{"compound": "GaAl3P4", "space_group": "P-43m, no. 215", "system": "Re_Al, ordered structure, atoms exchanged with the bulk elements", "method": "DFT-HSE06", "remark": "a hybrid suits this metal reservoir poorly; not checked against measurements", "energy of defect formation with the Fermi level at the gap centre [eV]": 3.35, "defect charge state q (EF at midgap) [e]": 0.00, "E_form at the VBM (q = +2) [eV]": 2.28, "E_form at the VBM (q = +1) [eV]": 2.48, "E_form at the VBM (q = 0) [eV]": 3.35, "E_form at the VBM (q = -1) [eV]": 5.46}
{"compound": "MgZn7Se8", "space_group": "F-43m, no. 216", "system": "As_i, ordered structure, atoms exchanged with the bulk elements", "method": "rev-vdW-DF2 with HSE06 band edges", "remark": "a lower state may be missing; not checked against measurements", "energy of defect formation with the Fermi level at the gap centre [eV]": 3.14, "defect charge state q (EF at midgap) [e]": 1}
{"compound": "MgZnO2", "space_group": "Pmc2_1, no. 26", "system": "La_Zn, ordered structure, atoms exchanged with the bulk elements", "method": "r²SCAN with HSE06 band edges", "remark": "not converged with the cell's size; not checked against measurements", "energy of defect formation with the Fermi level at the gap centre [eV]": -3.81, "defect charge state q (EF at midgap) [e]": 1}
{"compound": "luzonite-type Ga3AlAs4", "system": "Ge_Ga, ordered structure, atoms exchanged with the bulk elements", "method": "rev-vdW-DF2 with HSE06 band edges", "remark": "not checked against measurements", "energy of defect formation with the Fermi level at the gap centre [eV]": 1.00, "defect charge state q (EF at midgap) [e]": 1}
{"compound": "ScAl7N8", "space_group": "Cm", "system": "Re on Al's site, an ordered alloy, on the 2a site with 4 N neighbours at a mean 1.91 Å, with the pure elements as reservoirs", "method": "rev-vdW-DF2 with HSE06 band edges", "remark": "not checked against measurements", "energy of defect formation with the Fermi level at the gap centre [eV]": 5.95, "defect charge state q (EF at midgap) [e]": 1}
{"compound": "Ga3AlP4", "space_group": "P-43m, no. 215", "system": "As_Al, ordered structure, atoms exchanged with the bulk elements", "method": "rev-vdW-DF2 with HSE06 band edges", "remark": "not checked against measurements", "energy of defect formation with the Fermi level at the gap centre [eV]": 3.02, "defect charge state q (EF at midgap) [e]": 1}
{"compound": "orthorhombic tantalum(V) nitride", "system": "Re_Ta, occupying 8f with 6 N neighbours averaging 2.09 Å, pure elements as chemical-potential references", "method": "DFT-HSE06", "remark": "a hybrid suits this metal reservoir poorly; not checked against measurements", "energy of defect formation with the Fermi level at the gap centre [eV]": 3.79, "defect charge state q (EF at midgap) [e]": 2, "E_form at the VBM (q = +2) [eV]": 1.52, "E_form at the VBM (q = +1) [eV]": 2.87, "E_form at the VBM (q = 0) [eV]": 4.56, "E_form at the VBM (q = -1) [eV]": 6.58}
{"compound": "Al8SbAs7", "space_group": "F-43m, no. 216", "system": "Sn_Sb, ordered structure, atoms exchanged with the bulk elements", "method": "rev-vdW-DF2 with HSE06 band edges", "remark": "not checked against measurements", "energy of defect formation with the Fermi level at the gap centre [eV]": 1.54, "defect charge state q (EF at midgap) [e]": -1}
{"compound": "GaAlSb2", "space_group": "P-4m2, no. 115", "system": "Ca_Ga, ordered structure, atoms exchanged with the bulk elements", "method": "rev-vdW-DF2 with HSE06 band edges", "remark": "not checked against measurements", "energy of defect formation with the Fermi level at the gap centre [eV]": 0.20, "defect charge state q (EF at midgap) [e]": -1}
{"compound": "zinc-blende CdTe", "space_group": "F-43m", "system": "P on Te's site, with the pure elements as reservoirs", "method": "r²SCAN+rVV10 with HSE06 band edges", "remark": "not checked against measurements", "energy of defect formation with the Fermi level at the gap centre [eV]": 1.29, "defect charge state q (EF at midgap) [e]": -1}